First-principles data

## Nb_W in free-standing monolayer 2H-WS2 under 2% biaxial tensile strain
dielectric-dependent range-separated hybrid r2SCAN results
remark: a charge is only barely stable; such values missed their lab check
(+1/0) charge transition level above the VBM: 0.05 eV
(+1/0) charge transition level below the CBM: 2.37 eV
(+1/0) charge transition level relative to the vacuum level: -6.27 eV